First-principles data

We ran optB86b-vdW on r²SCAN geometries on silver diffusing by the vacancy mechanism in Al₃Ni₂ in #164 (substitutional on the Al site, paired with V_Al) (remark: not checked against measurements; the host rearranges differently round the pair and the lone vacancy; in the lowest pair an atom of Ni has filled the Al vacancy and left its own site empty) and found that its solute-vacancy binding energy (positive if they attract) is 0.24 eV.